DFT results

CHC(C)CHCHC(a) → CHCHC(a) + CHCC(a) at the Si-terminated NiSi2(111) surface | rev-vdW-DF2 (remark: this method missed its lab check; the surface itself rearranges) | energy barrier for the surface reaction from the adsorbed initial state: 1.01 eV
the reaction Co(tmeda)* → Co(CH3N(CH3)CH2CHN(CH3)CH3)* + H* on Co(0001), tmeda: tetramethylethylenediamine | RPBE//rev-vdW-DF2 (remark: the barrier may be too low, as DFT didn't follow the whole path) | energy barrier for the surface reaction from the adsorbed initial state: 1.58 eV
dissociation of adsorbed CH2NH into adsorbed CHNH and H on Ru(10-15) | RPBE//rev-vdW-DF2 | energy barrier for the surface reaction from the adsorbed initial state: 0.74 eV | apparent activation energy relative to the gas-phase reactant: -0.90 eV
reaction chain-C6* → CCCC* + C2* on Ru/Si-terminated CsCl-type RuSi(110), chain-C6: a chain of bare carbon atoms | r²SCAN+rVV10//rev-vdW-DF2 (remark: the same calculation in rev-vdW-DF2 missed its lab check; the surface itself rearranges; a much lower path may exist) | energy barrier for the surface reaction from the adsorbed initial state: 1.87 eV
dissociation of adsorbed CH2N into adsorbed CH2 and N on Mo(110) | RPBE//rev-vdW-DF2 | energy barrier for the surface reaction from the adsorbed initial state: 1.05 eV
reaction Ti(N(CH3)2)N* → Ti(N(CH3)2)* + N* on N/Ti-terminated TiN(100) | rev-vdW-DF2 (remark: this method missed its lab check) | energy barrier for the surface reaction from the adsorbed initial state: 3.22 eV
CH3CH(ads) → CH3(ads) + CH(ads) on Ni(111) | RPBE//rev-vdW-DF2 | energy barrier for the surface reaction from the adsorbed initial state: 1.02 eV
the reaction MoO2(NH)Br2* → MoO2(NH)Br* + Br* on Mo/N-terminated β-Mo2N(001) | rev-vdW-DF2 (remark: this method missed its lab check) | energy barrier for the surface reaction from the adsorbed initial state: 0.02 eV
the reaction HI* → H* + I* on N-terminated ε-TaN(10-11) | optB88-vdW//rev-vdW-DF2 (remark: the same calculation in rev-vdW-DF2 missed its lab check) | energy barrier for the surface reaction from the adsorbed initial state: 0.20 eV | apparent activation energy relative to the gas-phase reactant: -0.95 eV
Al(CH2CHCH2)(N(CH3)2)(ads) → Al(CH2CHCH2)(ads) + N(CH3)2(ads) on IrAl(110) (Al/Ir-terminated) | r²SCAN+rVV10//rev-vdW-DF2 (remark: the same calculation in rev-vdW-DF2 missed its lab check) | energy barrier for the surface reaction from the adsorbed initial state: 1.12 eV
dissociation step *Rh(PF3)3 → *Rh(PF3)2 + *PF3 on the (110) facet of RhAl terminated by both Al and Rh | r²SCAN+rVV10//rev-vdW-DF2 (remark: the same calculation in rev-vdW-DF2 missed its lab check) | energy barrier for the surface reaction from the adsorbed initial state: 0.67 eV
reaction WHCp2* → WCp2* + H* on W(110) | optB88-vdW//rev-vdW-DF2 (remark: the same calculation in rev-vdW-DF2 missed its lab check) | energy barrier for the surface reaction from the adsorbed initial state: 0.18 eV
the reaction Mo(CO)6* → Mo(CO)5* + CO* on Si-terminated hexagonal MoSi2(10-11) | r²SCAN+rVV10//rev-vdW-DF2 (remark: the same calculation in rev-vdW-DF2 missed its lab check) | energy barrier for the surface reaction from the adsorbed initial state: 0.91 eV | apparent activation energy relative to the gas-phase reactant: 0.45 eV
the reaction CH2OH* → CHOH* + H* on Si-terminated TaSi2(10-12) | RPBE//rev-vdW-DF2 | energy barrier for the surface reaction from the adsorbed initial state: 1.09 eV
surface reaction Hf(NH2)Cl2_ads → Hf(NH2)Cl_ads + Cl_ads on HfN(100), Hf/N termination | RPBE//rev-vdW-DF2 | energy barrier for the surface reaction from the adsorbed initial state: 0.31 eV
SiHOC(CF3)(CHC(CF3)(O))* → SiOC(CF3)(CHC(CF3)(O))* + H* on Ir(211) | RPBE//rev-vdW-DF2 (remark: the saddle has no imaginary mode on a rigid slab; the saddle is mainly another motion than the bond's breaking) | energy barrier for the surface reaction from the adsorbed initial state: 0.00 eV